DFT results

2H-molybdenum(IV) telluride, Sn substituting for Mo (Sn_Mo) by r2SCAN+rVV10 (remark: this charge state isn't settled) → distance from the Sn atom to its nearest neighbour, Te (charge +1) 2.86 Å, displacement of the Sn atom from the lattice site (charge +1) 0.08 Å, distance from the Sn atom to its nearest neighbour, Te (charge 0) 2.85 Å, displacement of the Sn atom from the lattice site (charge 0) 0.10 Å
Bi3SbTe6 (R-3m), Sn on Te's site, an ordered alloy, on the 6c site with 3 Bi neighbours at a mean 3.07 Å by DD-RSH-CAM → distance from the Sn atom to its nearest neighbour, Te (charge +4) 2.93 Å, displacement of the Sn atom from the lattice site (charge +4) 1.26 Å, distance from the Sn atom to its nearest neighbour, Te (charge 0) 2.97 Å, displacement of the Sn atom from the lattice site (charge 0) 0.74 Å, distance from the Sn atom to its nearest neighbour, Bi (charge -2) 3.08 Å, displacement of the Sn atom from the lattice site (charge -2) 0.48 Å